When HfFe4Zr (F-43m) (on the lattice of HfFe4Pd) is calculated with DFT (PBEsol), the bulk modulus is 194 GPa.

We ran PET-OMat-S (machine-learned potential) on Ti<sub>3</sub>Nb<sub>3</sub>Ir<sub>2</sub> (Pmm2, No. 25) and found that its bulk modulus is 192 GPa.

We ran PET-OMat-S (machine-learned potential) on FePt<sub>2</sub>Pd (Pmmm, No. 47) and found that its bulk modulus is 74 GPa.

We ran SevenNet-0+D3(BJ) (machine-learned potential) on Ba<sub>2</sub>TiOS<sub>3</sub> (Immm, No. 71) and found that its bulk modulus is 85 GPa.

We ran DFT (PBEsol) on Pd2AlGe (P21/c) and found that its bulk modulus is 141 GPa.

When La<sub>4</sub>SbP<sub>2</sub>Te (P2/m, No. 10) is calculated with r2SCAN meta-GGA, the bulk modulus is 66 GPa.

When Cd<sub>3</sub>ZnS<sub>2</sub>Te<sub>2</sub> (P3m1, No. 156) is calculated with r2SCAN meta-GGA, the bulk modulus is 51 GPa.

When CdNiC2O6 (R-3) is calculated with SevenNet-0 (machine-learned potential), the bulk modulus is 100 GPa.

We ran r2SCAN meta-GGA on W<sub>2</sub>RuCu (P4/mmm, No. 123) and found that its bulk modulus is 286 GPa.

When ZrRu<sub>7</sub> (Fm-3m, No. 225) is calculated with GFN1-xTB (tight binding), the bulk modulus is 164 GPa.

We ran N12 on ZrTiPt<sub>2</sub>Si<sub>2</sub> (P-4m2, No. 115) and found that its bulk modulus is 174 GPa.

We ran GFN1-xTB (tight binding) on Al<sub>5</sub>P<sub>2</sub>As<sub>2</sub>Sb (C2, No. 5) (on the lattice of Ga5P2As2Sb) and found that its bulk modulus is 42 GPa.

We ran r2SCAN+rVV10 on Pb2Sb2S3Po2 (P-3m1) and found that its bulk modulus is 42 GPa.

When HfTi<sub>3</sub>Sn<sub>2</sub> (P-3m1, No. 164) (P-3m1 order with 43% unlike pairs) is calculated with PET-MAD-S 1.6 (machine-learned potential), the bulk modulus is 118 GPa.

We ran r2SCAN meta-GGA on Ta<sub>5</sub>Os (P4/mmm, No. 123) and found that its bulk modulus is 234 GPa.

We ran DFT (PBEsol) on CoNi12Ag3 (P4/mmm) and found that its bulk modulus is 200 GPa.